{"formula": "Sr6Bi2O11 (strontium bismuth oxide)", "sg": "P1, No. 1", "case": "electrons", "xc": "r2SCAN + SOC", "max. power factor/τ (T = 300 K) [×10¹⁰ W/(m K² s)]": 2.6, "max. power factor/τ (T = 600 K) [×10¹⁰ W/(m K² s)]": 5.8, "max. power factor/τ (T = 900 K) [×10¹⁰ W/(m K² s)]": 8.4}
{"formula": "Hf2VAl3", "sg": "P63/mmc", "xc": "r2SCAN + SOC", "m_orb(Hf) for M ∥ c [Bohr magnetons]": -0.031, "Hf orbital magnetic moment (spin quantization axis along a) [Bohr magnetons]": -0.035}
{"formula": "LaPtZn intermetallic", "sg": "Pnma, No. 62", "xc": "r²SCAN", "platinum electric field gradient (V_zz) [×10²¹ V/m²]": 31.3, "Pt quadrupolar asymmetry parameter η_Q": 0.53}
{"formula": "I4/mmm Bi2O2Se(101) on P63/mmc CuScO2(10-10)", "xc": "r2SCAN+rVV10 with HSE06 band edges", "barrier height for electrons going from CuScO2 to Bi2O2Se [eV]": -2.22}
{"formula": "Ca2BiNbO6", "sg": "Cmc21", "xc": "r²SCAN", "electron-polaron mass m_pol [m_0]": 2.6}
{"formula": "Ag2ZnSnTeS3", "sg": "Cm, No. 8", "xc": "GW (G0W0 from r2SCAN)", "theoretical band-gap energy [eV]": 1.07}
{"formula": "Ba2LaSbO6", "sg": "R-3, No. 148", "case": "Ba_La center, growth conditions giving the lowest defect formation energy", "xc": "r2SCAN with HSE06 band edges", "E_f(q = 0, E_F = E_VBM) [eV]": 1.12, "E_f(q = -1, E_F = E_VBM) [eV]": 2.21}
{"formula": "Sc2(SeO3)2(SeO4)", "sg": "P21/c, No. 14", "case": "evaluated at temperature T = 300 K", "xc": "r²SCAN", "lattice thermal conductivity along the a axis [W/mK]": 1.1}